Cu2CdSnO4 (space group P-3m1), at 15 GPa; MACE-MPA-0 (machine-learned potential); average volume per atom: 13 Å^3/atom